formula & space group & system & functional & remark & surface energy [J m-2] \\
\hline
CaPt$_{2}$Al$_{2}$ intermetallic & I4/mmm & (105) face & r²SCAN & - & 1.29 \\
PtIn intermetallic & Pm$\bar{3}$m & (211) face & r²SCAN & - & 0.75 \\
Mg$_{2}$HgTe$_{3}$ (magnesium mercury telluride) & Cmc2$_{1}$ & (100) face & r2SCAN+rVV10 & - & 0.32 \\
LuPd3 & Pm-3m & (111) surface & r2SCAN+rVV10 & - & 1.88 \\
MnCo$_{6}$Ni$_{6}$B (manganese cobalt nickel boride) & R$\bar{3}$ & (11$\bar{2}$0) face & r²SCAN & - & 2.27 \\
Ru2HfSi & Fm-3m & (110) surface & r²SCAN & - & 2.40 \\
Sb$_{3}$SeS$_{3}$(10$\bar{1}$) slab & P$\bar{1}$ & - & r2SCAN+D4 & perhaps lowered by a distortion & 0.20 \\
Li2SrBr4 & Imma & (101) surface & r²SCAN & - & 0.15 \\
ZnBeTe$_{2}$ (zinc beryllium telluride) & Pna2$_{1}$ & (110) face & r2SCAN+rVV10 & - & 0.47 \\
Co2Ta4Se13 & C2/m & (20-1) surface, no spin & r2SCAN+rVV10 & - & 0.18 \\
chalcopyrite AgAlS$_{2}$(101) slab & I$\bar{4}$2d & - & r2SCAN+rVV10 & - & 0.68 \\
Ti$_{2}$Fe$_{3}$Zn intermetallic & P$\bar{3}$m1 & (10$\bar{1}$2) face & r²SCAN & - & 2.01 \\
Mg3Ni2 & P4132 & (321) surface, no spin & r²SCAN & - & 1.16 \\
Sm$_{18}$Si$_{4}$As$_{17}$(0001) slab & P3m1 & - & r²SCAN & - & 0.58 \\
CsAlAs$_{2}$Se$_{5}$(11$\bar{1}$) slab & P1 & - & r²SCAN & - & 0.22 \\
MnFe$_{3}$N$_{4}$ (manganese iron nitride) & P$\bar{4}$3m & (221) face & r²SCAN & - & 1.51 \\
LiRuO$_{2}$ (lithium ruthenium oxide) & C2/m & (20$\bar{1}$) face & r²SCAN & may be polar & 1.36 \\
Nb$_{3}$Ni$_{6}$Al$_{2}$ intermetallic & Im$\bar{3}$m & (211) face, no spin & r²SCAN & - & 2.53 \\
Zn$_{25}$Be$_{2}$S$_{26}$ (zinc beryllium sulfide) & Imm2 & (010) face & r²SCAN & - & 0.51 \\
GaN (gallium nitride) & Pm$\bar{3}$n & (110) face & r²SCAN & - & 1.22 \\
Fe$_{3}$Ni$_{4}$Al$_{8}$ intermetallic & Pm$\bar{3}$m & (210) face & r²SCAN & - & 2.16 \\
Pd$_{5}$Tl$_{3}$ intermetallic & Pmma & (011) face & r²SCAN & - & 0.92 \\
Co$_{3}$In$_{6}$Te (cobalt indium telluride) & I4/mmm & (111) face & r²SCAN & - & 0.76 \\
Ca$_{3}$Lu$_{3}$Ir$_{3}$PtGe$_{2}$Si$_{4}$(001) slab & Cm & - & r²SCAN & - & 0.87 \\
Hf5As4 & P-3m1 & (01-14) surface & r²SCAN & - & 1.20 \\
Ti$_{3}$Pt$_{4}$C$_{2}$ (titanium platinum carbide) & R$\bar{3}$m & (10$\bar{1}$7) face & r²SCAN & perhaps lowered by a distortion & 1.37 \\
Cu$_{3}$NiO$_{6}$ (copper nickel oxide) & Cmmm & (241) face & r²SCAN & perhaps lowered by a distortion & 1.01 \\
Ag$_{5}$BiF$_{8}$ (silver bismuth fluoride) & I$\bar{4}$m2 & (100) face & r²SCAN & - & 0.43 \\
Cd$_{2}$Al$_{4}$Cr$_{6}$Te$_{15}$ (cadmium aluminum chromium telluride) & P31m & (0001) face & r2SCAN+rVV10 & - & 0.12 \\
Rb$_{2}$Cd$_{2}$BrCl$_{5}$(100) slab & Pmc2$_{1}$ & - & r2SCAN+rVV10 & - & 0.30 \\
SrCeGd$_{11}$Cu$_{3}$O$_{24}$(01$\bar{1}$) slab & P1 & - & r²SCAN & - & 0.89 \\
CoNi$_{6}$Ge (cobalt nickel germanide) & Fm$\bar{3}$m & (211) face & r²SCAN & - & 2.26 \\